DFT results

B1WC gives monoclinic Al2SeSTe [Cc] an excess enthalpy over a mechanical mixture of I41md Al2Se2Te and I41md Al2S2Te of 0.473 meV per atom.